When Sc₃Au₄Zn₂ (Amm2) is calculated with DFT (r2SCAN), the atomic volume is 18.4 Å^3/atom.
When SrPtGe₃ (I4mm) is calculated with DFT (PBE), the atomic volume is 21.2 Å^3/atom.